| crystal | space group | system | functional | remark | result | experiment |
|---|---|---|---|---|---|---|
| Hg2SnGeAs2P2 | C2 | 1/1 SL | PBEsol | - | volume 25.1 Å³/atom | - |
| SiP | - | sheet, two layers, parallel, P over Si | PET-OMat-S+D3(BJ) (machine-learned potential) | - | interlayer binding energy of the bilayer 0.390 J/m² | - |
| Ag3Sn | Imm2 | - | PET-MAD-S 1.6 (machine-learned potential) | - | formation energy per atom 0.04 eV atom⁻¹ | Ag3Sn (Pmmn): formation enthalpy = -16.8 kJ/mol, or -0.0435 eV/atom (298 K) |
| GeSeS | Pmmn | 4/4 SL | evGW0@r2SCAN | - | optical absorption threshold at 10 per micron 4.003 eV; R(589 nm) 20.24 %; n(589 nm) 2.632; extinction coefficient k at 589 nm 0.085; n(193 nm) 2.941; extinction coefficient k at 193 nm 2.056 | - |
| NiGe2 | Pnnm | - | r2SCAN+rVV10 | - | formation energy per atom -0.09 eV atom⁻¹ | - |
| FeCo2Ni2Pt | Amm2 | 1/1 SL | PBEsol+DMFT | - | largest screened d-shell local moment in the paramagnetic phase 2.317 μ_B; max. d-shell μ_inst 2.644 μ_B | - |
| Pb3SnSe2Te2 | Cm | - | r²SCAN | doubtful | conduction-band effective mass 0.22 m_e | - |
| Cr3Mo3Ge2 | R32 | 1/1 SL | SevenNet-0 (machine-learned potential) | - | K0 232 GPa | - |